α-cristobalite SiO2(101) with 4.9 single silanols per nm², reaction O-SiF3* + H2O → O-SiF2(OH)* + HF (co-reactant's ligand exchange; following O-H* + SiF4 → O-SiF3* + HF; the grafted Si is bonded to one O of the surface), 1.63 nm² cell by HSE06-D3(BJ)//r2SCAN+rVV10 (remark: not checked against measurements) -> adsorption energy prior to reaction (negative values indicate binding) -0.73 eV, E_rxn (non-interacting reactants to non-interacting products) 0.09 eV, reaction energy at the best site found, after byproduct desorption and relative to the separated reactants 0.04 eV, ΔE_rxn from separated reactants to products still adsorbed on the surface -0.56 eV, volatile by-product desorption energy 0.65 eV